Simulation summary

Q: What does r2SCAN+rVV10 give for SnGeSe2 (space group P21/m)?
A: The interband contribution to ε2 at 0.5 eV is 5.9, the interband contribution to ε2 at 0.75 eV is 10, the interband contribution to ε2 at 1 eV is 16, the interband contribution to ε2 at 1.25 eV is 24, the interband contribution to ε2 at 1.5 eV is 31 and the interband contribution to ε2 at 2 eV is 42.

Q: What does r2SCAN give for IrPd2In4 (space group I4/mmm)?
A: The interband contribution to ε2 at 3 eV is 12 and the interband contribution to ε2 at 5 eV is 8.0.